Calculated properties

formula & symmetry & case & functional & D(E) averaged from about 0.4 eV below to about 0.4 eV above E$_{F}$ [states/eV per atom] \\
\hline
tetragonal Nb$_{2}$VAu$_{2}$ & I4/mmm, No. 139 & point defect Mn$_{V}$, 1 out of 5 & HSE06 & 0.486 \\